Computed values

PBEsol run on YAgOSe [R-3m] finished: ΘD (elastic) = 316.0 K
r2SCAN run on O8PbSiSn2 [C2/m] finished: ΘD (elastic) = 548.0 K
vdW-DF3-opt1 run on TiV3 [P4/mmm] finished: ΘD (elastic) = 294.1 K
HSE06 run on MgP2Zn2 [P-3m1] finished: ΘD (elastic) = 406.7 K
PBEsol run on BeN2OSr3 [P4/mmm] finished: ΘD (elastic) = 371.3 K
PBEsol run on Ga2SeSi [I-42d] finished: ΘD (elastic) = 319.6 K
HSE06 run on Ge2SrTe3 [P-3m1] finished: ΘD (elastic) = 252.0 K
HSE03 run on Ga4NP2Sb [P-4m2] finished: ΘD (elastic) = 390.8 K
HSE06 run on GaN5Sc4 [R-3m] finished: ΘD (elastic) = 797.3 K
MACE-MPA-0 (machine-learned potential) run on CSc3Si [Pm-3m] finished: ΘD (elastic) = 624.3 K
BEEF-vdW run on Pt2RhRu [P4/mmm] finished: ΘD (elastic) = 359.7 K
GAM run on Pb3SnTe4 [C2/m] finished: ΘD (elastic) = 169.1 K
PET-OMat-S (machine-learned potential) run on Al2Ga2InSb5 [Cm] finished: ΘD (elastic) = 237.2 K
PBEsol run on NbPt3 [I4/mmm] finished: ΘD (elastic) = 346.1 K
r2SCAN run on AsB2P [I-42d] finished: ΘD (elastic) = 853.0 K
PBEsol run on SrPbSb2O4Cl2 [Amm2] finished: ΘD (elastic) = 266.6 K
HSE06 run on Al2S2Te [I41md] finished: ΘD (elastic) = 289.2 K
PBEsol run on CuGaSeTe [Cc] finished: ΘD (elastic) = 254.2 K
PBEsol run on AlGaP3Tl [P3m1] finished: ΘD (elastic) = 334.7 K
PBEsol run on AuCu2Zn [P4/mmm] finished: ΘD (elastic) = 273.5 K
PBEsol run on BIn2Ir2 [Immm] finished: ΘD (elastic) = 307.8 K
PET-OMAD-S (machine-learned potential) run on PbS2Se2Sn2Zn [P2/m] finished: ΘD (elastic) = 209.8 K
PBEsol run on BGaN2 [P-4m2] finished: ΘD (elastic) = 937.9 K
PBEsol run on LiO2Ta [P63/mmc] finished: ΘD (elastic) = 538.2 K
PBEsol run on Bi2LaY [R-3m] finished: ΘD (elastic) = 198.1 K
HSE06 run on Br2CdCl2Cs2 [I4/mmm] finished: ΘD (elastic) = 132.2 K
PBEsol run on HgMg4S5 [R3m] finished: ΘD (elastic) = 270.2 K
SG4 run on MoPtTiV [F-43m] finished: ΘD (elastic) = 400.6 K
SG4 run on CsFI [I4/mmm] finished: ΘD (elastic) = 121.1 K
HSE06 run on AgCsH3 [I4/mmm] finished: ΘD (elastic) = 158.9 K
PBEsol run on GaInLi2O4 [I-4] finished: ΘD (elastic) = 394.3 K
PBEsol run on Mg5S4Se [I4/mmm] finished: ΘD (elastic) = 520.8 K